Computed values

Compound	Space group	Theory	Modulus of rigidity (G) [GPa]	Young modulus [GPa]
PbCo₂Sc₂	P4/mbm	r2SCAN meta-GGA	48	121
GaMnPd₂	I4/mmm	r2SCAN meta-GGA	38	106